the fcc Cu(111) / 12 N atoms per nm² / fcc Cu(111) junction, listed from the bottom up, close-packed rows parallel, the two leads twinned
functional: r²SCAN
remark: an idealized interface; a lower structure may exist
mean Bader charge of the interlayer's N atoms: -1.32 e
minimum N-Cu internuclear distance: 1.84 Å

interface between Al- and Al2-terminated θ-CuAl2(110) slabs with 11.5 interfacial N atoms per nm², listed from the bottom up, close-packed rows parallel
functional: r²SCAN
remark: an idealized interface
mean Bader charge of the interlayer's N atoms: -2.47 e
minimum N-Al internuclear distance: 1.88 Å
minimum N-Cu internuclear distance: 2.02 Å

hcp Ru(0001) / 7.2 N atoms per nm² / CsCl-type RuAl(110) junction, listed from the bottom up, matched at 15:8 surface cells, strained by up to 2%, close-packed rows parallel
functional: r²SCAN
remark: an idealized interface; a lower structure may exist
mean Bader charge of the interlayer's N atoms: -1.37 e
minimum N-Al internuclear distance: 1.89 Å
minimum N-Ru internuclear distance: 1.92 Å

Ru/a-Ta2N/Ru junction with an approximately 10 Å film of melt-quenched Ta2N between hcp Ru(0001) slabs, the lowest in energy of 3 small samples, listed from the bottom up, close-packed rows parallel
functional: r²SCAN
remark: a learned potential made the glass; the film is partly ordered
mean Bader charge of the interlayer's N atoms: -1.73 e
mean Bader charge of the interlayer's Ta atoms: 1.05 e

fcc Ir(111) leads across roughly 10 Å of liquid-quenched TaN, the lowest in energy of 3 small samples, listed from the bottom up, close-packed rows parallel, the two leads aligned
functional: r²SCAN
remark: a learned potential made the glass; the film is partly ordered
mean Bader charge of the interlayer's N atoms: -1.63 e
mean Bader charge of the interlayer's Ta atoms: 1.96 e

fcc Ir(111)/Ir(111) interface with 6.9 × 10¹⁴ N atoms/cm² between the two sides, listed from the bottom up, close-packed rows parallel, the two leads aligned
functional: r²SCAN
remark: an idealized interface
mean Bader charge of the interlayer's N atoms: -0.84 e
minimum N-Ir internuclear distance: 1.87 Å